Compound; Space group; Case; Method; Remark; Result; experiment
Al2AsSb; P-4m2; (1 0 0) facet, thickness t = 19.1 Å; revTPSS; -; ionization potential (IP) 4.95 eV; -
Al2Cu; Immm; (0 0 1) facet, thickness t = 12.4 Å; PET-MAD-S 1.6 (machine-learned potential); -; surface energy 1.16 J/m^2; -
rock-salt LaTe; Fm-3m; Cl substituting for Te, 1 in 16; r²SCAN; -; D(E) averaged from about 0.4 eV below to about 0.4 eV above EF 0.687 states/eV per atom; -
zinc aluminum selenide (ZnAl2Se4); I-4; -; PET-OMat-S+D3(BJ) (machine-learned potential); -; incompressibility 44 GPa; bulk modulus 43.7 GPa (defect chalcopyrite, second-order Birch-Murnaghan fit, high-pressure X-ray diffraction)
1T-platinum ditelluride; -; I atom occupying a Te lattice site, 1 out of 18; r2SCAN+D3(BJ); -; "a 4.038 Å; c-axis lattice parameter 5.348 Å; average distance from the dopant site to its 3 nearest neighbors 2.851 Å; relative change in volume per atom 1.380 %"; -
MgZnF4; Cmmm; biaxially strained by -2% in the (001) plane (tetragonal {001}); HSE06@PBE; -; "calculated maximum bandgap in the neighbourhood of the Fermi energy 7.256 eV; calculated HOMO-LUMO energy gap ΔEHL 7.256 eV"; -
MnCoPtNi; Pmm2; (1 1 0) facet, thickness t = 4.3 Å; SevenNet-0 (machine-learned potential); -; surface energy 1.29 J/m^2; -
AuAl; P2_1/m; (0 1 0) facet, thickness t = 7.0 Å; LDA; -; D(E) averaged from about 0.4 eV below to about 0.4 eV above EF 0.333 states/eV per atom; -
Ni2SiGe; Pmc2_1; -; GGA-PBEsol; -; E_f -0.46 eV atom⁻¹; -
Bi8TeSe5; P2/m; -; PBE+D3(BJ); -; E_f -0.25 eV atom⁻¹; -
Ni2Al5; C2/m; (1 0 0) facet, thickness t = 8.9 Å; GGA-PBEsol; -; surface energy 1.21 J/m^2; -
Na4ZrCO6; C2; (1 0 0) facet, thickness t = 4.7 Å; HSE06@PBE; -; calculated lowest direct band-gap energy E_dir 4.177 eV; -
BiSbSeTe2; R3m; -; SevenNet-l3i5+D3(BJ) (machine-learned potential); -; volume 30.6 Å3/atom; -
α-quartz germanium(IV) oxide; -; N atom occupying an O lattice site, 16.7% N doping; GGA-PBEsol; -; "a 4.908 Å; c-axis lattice parameter 5.689 Å; average distance from the dopant site to its 2 nearest neighbors 1.851 Å; relative change in volume per atom -0.264 %"; -
orthorhombic TiNiSi; Pnma; (001) surface, 3.5 Å film; r²SCAN; -; surface energy 2.49 J/m^2; -
Ga2CO; R3m; (11-20) surface, 9.9 Å film; SevenNet-l3i5 (machine-learned potential); -; surface energy 1.14 J/m^2; -
magnesium molybdate (MgMoO4); Cmcm; -; GGA-PBEsol; -; orientationally averaged effective hole mass (harmonic average) 1.354 m0; -
hexagonal Li3P; P63/mmc; Zn substituting for Li (9-fold site), under +2% of biaxial strain in the (0001) plane, 1 in 54; WC; doubtful; "total magnetization of the cell 0.000 μB; maximum local spin moment 0.000 μB"; -
1T-titanium(IV) selenide; P-3m1; isolated sheet, 1-layer-thick film; optB88-vdW; -; D(E) averaged from about 0.2 eV below to about 0.2 eV above EF 0.319 states/eV per atom; -
Ti8C5; R-3m; N atom occupying a C lattice site (site 3 of 3), 1 out of 10; GGA-PBEsol; -; "a 6.066 Å; c-axis lattice parameter 14.65 Å; average distance from the dopant site to its 6 nearest neighbors 2.117 Å; relative change in volume per atom -0.817 %"; -
SrGa2In2; Imm2; -; PBE+D4; doubtful: it includes the strain energy of another functional's geometry; E_f -0.28 eV atom⁻¹; -
Pd3PtAl3Ge; R3; -; r²SCAN; doubtful: it includes the strain energy of another functional's geometry; E_f -0.83 eV atom⁻¹; -
3R-zirconium(II) chloride; -; isolated sheet, N = 2 layers; PBE+rVV10L; -; ionization potential (IP) 3.98 eV; -
plumbous bromide (PbBr2); -; isolated sheet; HSE06; -; ionization potential (IP) 7.68 eV; -